First-principles data

* BaRu2O6 (P-31m): DFT (PBEsol) volume 15 A^3/atom
* CaGeIn4O8 (R3m): DFT (PBEsol) heat of formation -1.7 eV per atom
* tetragonal ordered Sr₀.₂₅Ca₀.₇₅S (P4/mmm): vdW-DF2 heat of formation -2.6 eV per atom
* trigonal BaSi₂, at p = 2 GPa: r2SCAN meta-GGA out-of-plane (c-axis) ρλ product 30.45 10⁻¹⁶ Ω m²
* rhombohedral Ga₃In₂As₃P₂ (R3m): PET-OMat-S (machine-learned potential) (remark: without LO-TO splitting) top zone-centre optical mode 341 cm⁻¹
* TiGe3O8 (C2/m): PET-OMat-S (machine-learned potential) directionally averaged lattice thermal conductivity κ_L at room temperature 15.45 W/m·K, isotopically pure lattice thermal conductivity κ_pure at room temperature, averaged over x, y and z 15.78 W/m·K
* orthorhombic PdV (Pmma): MS-B86bl D(E) averaged from about 0.2 eV below to about 0.2 eV above E_F 1.169 states/eV per atom, average Fermi velocity 2.993 10⁵ m/s
* monoclinic Ga₂AsN (Cm): DFT (PBEsol) maximum phonon frequency at Γ (simulation cell) 586.8 cm⁻¹, mixing enthalpy with respect to P63mc GaN and P63mc GaAs 174.6 meV/atom
* trigonal Pt₂ZrSSe₅ (P3m1), uniaxial strain ε = +1.5% along [0001]: r2SCAN meta-GGA D(E) averaged from about 0.2 eV below to about 0.2 eV above E_F 0.093 states/eV per atom
* rhombohedral CaNa₂GeCl₆ (R3), at p = 0.5 GPa: DFT (PBEsol) softest optical mode frequency at q = 0 (negative if unstable) 77.19 cm⁻¹, average high-frequency dielectric constant 3.353, long-wavelength index of refraction (isotropic average) 1.831, double refraction (n_e − n_o) 0.006
* tetragonal Mn₂P (I4/mcm), +3.6% shear, axes [001] and [110]: HSE06 hybrid DFT (remark: without LO-TO splitting) top zone-centre optical mode 522 cm⁻¹
* rhombohedral AlCuBa₂ (R3m): HSE06 hybrid DFT (remark: without LO-TO splitting) top zone-centre optical mode 207 cm⁻¹
* trigonal TaSi₂C₃ (P3m1): AM05 D(E) averaged from about 0.2 eV below to about 0.2 eV above E_F 0.395 states/eV per atom
* rhombohedral MnV₃Ta₂ (R-3m): r2SCAN meta-GGA D(E) averaged from about 0.2 eV below to about 0.2 eV above E_F 0.409 states/eV per atom
* cubic MoKCs₂F₆ (Fm-3m): HSE06 hybrid DFT (remark: without LO-TO splitting) top zone-centre optical mode 524 cm⁻¹
* orthorhombic AlGa₂Mn₃ (Cmmm): DFT-LDA magnetic moment 1.2 μB/atom
* Co2Ni2AsP (Imma): r2SCAN meta-GGA (remark: doubtful: the cell and its end members may not have kept one structure) mixing enthalpy with respect to P4/nmm CoNiP and P4/nmm CoNiAs 12.58 meV/atom
* monoclinic Bi₂ZrSrO₈ (C2/m): PBE0+SOC calculated direct band gap 2.479 eV
* tetragonal HgTa₈ (I4/mmm): r²SCAN+D3(BJ)-ATM+SOC volume 18 A^3/atom
* tetragonal InTi₂YC (P4/mmm): SOGGA (remark: without LO-TO splitting) top zone-centre optical mode 613 cm⁻¹
* Cs4BeBi2 (R-3m): DD-RSH-CAM calculated direct band gap 1.817 eV
* CaCu2Ge2 (I4/mmm): LAK volume 18 A^3/atom
* KRbNa2Se2 (P4mm): DFT (PBEsol) incompressibility 21 GPa
* orthorhombic NiRhCoAl (Pmmm): DFT (PBEsol) heat of formation -0.3 eV per atom